| formula | case | functional | remark | result |
|---|---|---|---|---|
| CHCCHCCH* dissociation to CHCCHCC* + H* on the IrAl(110) surface exposing both Al and Ir | - | rev-vdW-DF2 | a much lower path may exist | transition-state C–H bond length for the bond being broken 1.38 Å; abs(ν_imag) at the TS, rigid slab 407 1/cm; net QTAIM charge on the adsorbate in the transition state -1.35 e; E_ZPE(TS) − E_ZPE(IS) -0.16 eV |
| the reaction CHCHCHCC* + O* → CCHCHCC* + OH* on Ru(10-11) | - | rev-vdW-DF2 | - | transition-state C–H bond length for the bond being broken 1.38 Å; TS H···O distance (bond formation) 1.21 Å; abs(ν_imag) at the TS, rigid slab 1384 1/cm; net QTAIM charge on the adsorbate in the transition state -1.75 e; E_ZPE(TS) − E_ZPE(IS) -0.14 eV |
| the reaction CH3CH2CH2CH2* → CH3CH2CH2CH* + H* on W(110) | - | rev-vdW-DF2 | - | transition-state C–H bond length for the bond being broken 1.65 Å; abs(ν_imag) at the TS, rigid slab 894 1/cm; net QTAIM charge on the adsorbate in the transition state -0.79 e; E_ZPE(TS) − E_ZPE(IS) -0.15 eV |
| CH₂C* → CHC* + H* on Ir(111) already carrying 7.8 × 10¹⁴ O adatoms/cm² | 1.03 nm² cell | rev-vdW-DF2 | - | transition-state C–H bond length for the bond being broken 1.40 Å; abs(ν_imag) at the TS, rigid slab 664 1/cm; net QTAIM charge on the adsorbate in the transition state -0.25 e; E_ZPE(TS) − E_ZPE(IS) -0.17 eV |
| the reaction Cu(dmap)2* → Cu(CH3N(CH3)CH2C(CH3)O)(dmap)* + H* on Al-terminated θ-CuAl2(001) precovered with 1.1 dmap per nm² | 1.83 nm² cell, dmap: 1-dimethylamino-2-propoxide | rev-vdW-DF2 | the surface itself rearranges | transition-state C–H bond length for the bond being broken 2.04 Å; abs(ν_imag) at the TS, rigid slab 484 1/cm; net QTAIM charge on the adsorbate in the transition state -2.72 e; E_ZPE(TS) − E_ZPE(IS) -0.25 eV |
| the reaction Sc(Me-amd)3* → Sc(CH3NC(CH3)NCH2)(Me-amd)2* + H* on Al/Sc-terminated Al3Sc(111) | Me-amd: N,N'-dimethylacetamidinate | rev-vdW-DF2 | - | transition-state C–H bond length for the bond being broken 1.72 Å; abs(ν_imag) at the TS, rigid slab 797 1/cm; net QTAIM charge on the adsorbate in the transition state -1.25 e; E_ZPE(TS) − E_ZPE(IS) -0.22 eV |
| CH₂NH* dissociation into CHNH* and H* on the Si-terminated C49-TiSi₂(021) surface (a < c < b) | - | rev-vdW-DF2 | - | transition-state C–H bond length for the bond being broken 1.59 Å; abs(ν_imag) at the TS, rigid slab 926 1/cm; net QTAIM charge on the adsorbate in the transition state -1.71 e; E_ZPE(TS) − E_ZPE(IS) -0.18 eV |
| dissociation of adsorbed C₂H₅ into adsorbed C₂H₄ and H on Rh(211) | - | rev-vdW-DF2 | - | transition-state C–H bond length for the bond being broken 1.43 Å; abs(ν_imag) at the TS, rigid slab 722 1/cm; net QTAIM charge on the adsorbate in the transition state -0.08 e; E_ZPE(TS) − E_ZPE(IS) -0.11 eV |
| CH₂CCHCCH* dissociation to CH₂CCHCC* + H* on the RhAl(110) surface exposing both Al and Rh | - | rev-vdW-DF2 | - | transition-state C–H bond length for the bond being broken 1.61 Å; abs(ν_imag) at the TS, rigid slab 822 1/cm; net QTAIM charge on the adsorbate in the transition state -1.94 e; E_ZPE(TS) − E_ZPE(IS) -0.15 eV |
| CH₃N* → CH₂N* + H* on the Si-terminated Mo₅Si₃(110) surface | - | rev-vdW-DF2 | - | transition-state C–H bond length for the bond being broken 1.73 Å; abs(ν_imag) at the TS, rigid slab 763 1/cm; net QTAIM charge on the adsorbate in the transition state -1.26 e; E_ZPE(TS) − E_ZPE(IS) -0.14 eV |
| the reaction cyclo[CH2CH2CH2CH2CH2CH]* → cyclo[CH2CH2CH2CH2CHCH]* + H* on Si-terminated TiSi(210) (axes b < c < a) | - | rev-vdW-DF2 | - | transition-state C–H bond length for the bond being broken 1.50 Å; abs(ν_imag) at the TS, rigid slab 790 1/cm; net QTAIM charge on the adsorbate in the transition state -0.42 e; E_ZPE(TS) − E_ZPE(IS) -0.14 eV |
| the reaction Cu(hfac)(cod)* + O* → Cu(CF3C(O)CC(CF3)O)(cod)* + OH* on Cu(111) | cod: 1,5-cyclooctadiene, hfac: hexafluoroacetylacetonate | rev-vdW-DF2 | the barrier may be too low, as DFT didn't follow the whole path | transition-state C–H bond length for the bond being broken 1.39 Å; TS H···O distance (bond formation) 1.23 Å; abs(ν_imag) at the TS, rigid slab 1128 1/cm; net QTAIM charge on the adsorbate in the transition state -1.08 e; E_ZPE(TS) − E_ZPE(IS) -0.18 eV |
| the reaction CHOH* → COH* + H* on Ru/Si-terminated CsCl-type RuSi(110) | - | rev-vdW-DF2 | - | transition-state C–H bond length for the bond being broken 1.45 Å; abs(ν_imag) at the TS, rigid slab 523 1/cm; net QTAIM charge on the adsorbate in the transition state -0.87 e; E_ZPE(TS) − E_ZPE(IS) -0.14 eV |
| dissociation of adsorbed CH₃NC(CH₃)NCH₂ into adsorbed CH₃NC(CH₃)NCH and H on Co(0001) | - | rev-vdW-DF2 | - | transition-state C–H bond length for the bond being broken 1.58 Å; abs(ν_imag) at the TS, rigid slab 835 1/cm; net QTAIM charge on the adsorbate in the transition state -0.68 e; E_ZPE(TS) − E_ZPE(IS) -0.14 eV |
| the reaction CH3CC* → CH2CC* + H* on Si-terminated NiSi2(111) | - | rev-vdW-DF2 | - | transition-state C–H bond length for the bond being broken 1.56 Å; abs(ν_imag) at the TS, rigid slab 1212 1/cm; net QTAIM charge on the adsorbate in the transition state -2.07 e; E_ZPE(TS) − E_ZPE(IS) -0.17 eV |
| reaction Mo((CH3)3CN)2(N(CH3)2)2* + O* → Mo(CH3C(CH2)(CH3)N)((CH3)3CN)(N(CH3)2)2* + OH* on Mo(110) | - | rev-vdW-DF2 | - | transition-state C–H bond length for the bond being broken 1.46 Å; TS H···O distance (bond formation) 1.22 Å; abs(ν_imag) at the TS, rigid slab 1306 1/cm; net QTAIM charge on the adsorbate in the transition state -2.37 e; E_ZPE(TS) − E_ZPE(IS) -0.17 eV |
| the reaction CH3CH2CH2* → CH3CH2CH* + H* on Ni-terminated δ-Ni2Si(100) (axes b < a < c) | - | rev-vdW-DF2 | - | transition-state C–H bond length for the bond being broken 1.97 Å; abs(ν_imag) at the TS, rigid slab 359 1/cm; net QTAIM charge on the adsorbate in the transition state -0.77 e; E_ZPE(TS) − E_ZPE(IS) -0.14 eV |
| CH₂* → CH* + H* on the Si-terminated NbSi₂(101̄2) surface | - | rev-vdW-DF2 | - | transition-state C–H bond length for the bond being broken 1.62 Å; abs(ν_imag) at the TS, rigid slab 1052 1/cm; net QTAIM charge on the adsorbate in the transition state -1.69 e; E_ZPE(TS) − E_ZPE(IS) -0.13 eV |
| CHNH* dissociation to CNH* + H* on the Ti₅Si₃(0001) surface exposing both Si and Ti | - | rev-vdW-DF2 | the program warned about an electronic state; the barrier may be too low, as DFT didn't follow the whole path | transition-state C–H bond length for the bond being broken 1.47 Å; abs(ν_imag) at the TS, rigid slab 729 1/cm; net QTAIM charge on the adsorbate in the transition state -1.45 e; E_ZPE(TS) − E_ZPE(IS) -0.17 eV |
| CHNH₂* dissociation to CNH₂* + H* on the NiAl(110) surface exposing both Al and Ni | - | rev-vdW-DF2 | - | transition-state C–H bond length for the bond being broken 1.55 Å; abs(ν_imag) at the TS, rigid slab 702 1/cm; net QTAIM charge on the adsorbate in the transition state -0.61 e; E_ZPE(TS) − E_ZPE(IS) -0.18 eV |
| dissociation of adsorbed CHCHC(CHC)CHC into adsorbed CCHC(CHC)CHC and H on Ni(111) | - | rev-vdW-DF2 | - | transition-state C–H bond length for the bond being broken 1.72 Å; abs(ν_imag) at the TS, rigid slab 774 1/cm; net QTAIM charge on the adsorbate in the transition state -1.34 e; E_ZPE(TS) − E_ZPE(IS) -0.12 eV |
| HCO* → CO* + H* on the Al-terminated RuAl(100) surface | - | rev-vdW-DF2 | - | transition-state C–H bond length for the bond being broken 1.69 Å; abs(ν_imag) at the TS, rigid slab 266 1/cm; net QTAIM charge on the adsorbate in the transition state -1.00 e; E_ZPE(TS) − E_ZPE(IS) -0.14 eV |
| reaction Hf(N(CH3)2)4* → Hf(CH3NCH2)(N(CH3)2)3* + H* on Hf/N-terminated HfN(100) | - | rev-vdW-DF2 | the program warned about an electronic state; the barrier may be too low, as DFT didn't follow the whole path | transition-state C–H bond length for the bond being broken 1.45 Å; abs(ν_imag) at the TS, rigid slab 1103 1/cm; net QTAIM charge on the adsorbate in the transition state -1.06 e; E_ZPE(TS) − E_ZPE(IS) -0.15 eV |
| the reaction CH3C(CH)(CH2)NH2* → CH3C(C)(CH2)NH2* + H* on Mo/N-terminated β-Mo2N(001) | - | rev-vdW-DF2 | - | transition-state C–H bond length for the bond being broken 1.43 Å; abs(ν_imag) at the TS, rigid slab 510 1/cm; net QTAIM charge on the adsorbate in the transition state -1.13 e; E_ZPE(TS) − E_ZPE(IS) -0.12 eV |